r²SCAN predicts that O-vacancy defect in low-density a-InGaZnO4 (5.53 g cm⁻³) (model 2 (168 atoms/cell)) (remark: a learned potential made the glass; not checked against measurements; the RPA puts such levels lower in energy) has a transition level below conduction band (+2/0, between each charge's most stable site) of -0.32 eV.